{"formula": "WNi3", "sg": "No. 221", "xc": "MACE-MPA-0 (machine-learned potential)", "volume per atom [Å^3/atom]": 12.0}